Computed values

Formula & Symmetry & Functional & Remark & Result \\
\hline
SrAs2SeS3 & P1 & PBEsol & doubtful & directionally averaged hole effective mass (harmonic mean) 1.081 m_e \\
triclinic ordered RbTe0.5Se0.5S2 & P1, triclinic & HSE06 & doubtful & directionally averaged hole effective mass (harmonic mean) 1.621 m_e \\
orthorhombic ordered Ba0.75Ca0.25Te0.75Se0.25 & Amm2, orthorhombic & HLE17 & - & directionally averaged hole effective mass (harmonic mean) 0.549 m_e \\
monoclinic Rb2Se5 & C2/m, monoclinic & LDA & - & directionally averaged hole effective mass (harmonic mean) 0.541 m_e \\
orthorhombic Zn2HgSSe2 & Imm2, orthorhombic & r²SCAN+D3(BJ)-ATM+SOC & - & directionally averaged hole effective mass (harmonic mean) 0.204 m_e \\
LaTaN2O & Pbcm & r2SCAN & - & directionally averaged hole effective mass (harmonic mean) 2.350 m_e \\
cubic MnCs2Br6 & Fm-3m, cubic & HSE06 & doubtful & directionally averaged hole effective mass (harmonic mean) 1.568 m_e \\
rhombohedral MgHfO3 (magnesium hafnate) & R-3, rhombohedral & WC & doubtful & directionally averaged hole effective mass (harmonic mean) 2.074 m_e \\
monoclinic ordered Ge1.5Si1.5N4 & Cc, monoclinic & r2SCAN & doubtful & directionally averaged hole effective mass (harmonic mean) 1.297 m_e \\
LiBa2AgP2 & P-6m2 & r2SCAN & - & directionally averaged hole effective mass (harmonic mean) 0.190 m_e \\
monoclinic Cd2MgCaBa2P2As2 & Cm, monoclinic & MS0 & - & directionally averaged hole effective mass (harmonic mean) 0.344 m_e; energy relative to the composition-weighted average of BaCaCdPAs and BaMgCdPAs in their Cmc21 forms 0.071 meV atom⁻¹ \\
monoclinic Sr2BaTe3 & C2/c, monoclinic & HSE12s & - & directionally averaged hole effective mass (harmonic mean) 0.378 m_e; polycrystalline shear modulus in the Voigt-Reuss-Hill approximation 20.27 GPa; isotropic Young's modulus in the Voigt–Reuss–Hill (VRH) scheme 50.48 GPa; highest Gamma-point phonon wavenumber of the calculated cell 137.2 1/cm; νH 0.246; longitudinal sound speed in the polycrystalline material 3.516 km s⁻¹ \\